We ran scalar-relativistic r²SCAN on the Si–Rb pair (neutral atoms, isolated) (lowest-energy electronic state found) and found that its HOMO energy at 0.5 Å is -3.16 eV, its HOMO energy at 0.6 Å is -3.53 eV, its HOMO energy at 0.7 Å is -3.48 eV, its HOMO energy at 0.8 Å is -3.55 eV, its HOMO energy at 0.9 Å is -3.58 eV and its HOMO energy at 1 Å is -2.69 eV.
We ran scalar-relativistic r²SCAN on an isolated pair of neutral Mg and P atoms (lowest electronic state found) and found that its HOMO energy at 0.9 Å is -6.15 eV, its HOMO energy at 1 Å is -6.01 eV, its HOMO energy at 1.1 Å is -5.92 eV, its HOMO energy at 1.2 Å is -5.91 eV, its HOMO energy at 1.3 Å is -5.88 eV and its HOMO energy at 1.4 Å is -5.54 eV.